We ran BLYP on ordered YAs0.25P0.5Sb0.25 in Cmmm (remark: doubtful: it includes the strain energy of another functional's geometry) and found that its mixing enthalpy with respect to Cmmm Y4As3Sb and Cmmm Y4P3Sb is 16.80 meV per atom.
When LiNbOsSn in F-43m is calculated with DFT-LDA (remark: doubtful: it includes the strain energy of another functional's geometry), the ΔH_f is -0.31 eV per atom.
We ran DFT-LDA on LaYSbO2 in I4mm and found that its density of states N(E) averaged over approximately E_F ± 0.4 eV is 0.165 states/eV per atom.
We ran MACE-MPA-0 (machine-learned potential) on Ti5Cu3 in Im-3m and found that its V/N is 14.8 Å^3/atom.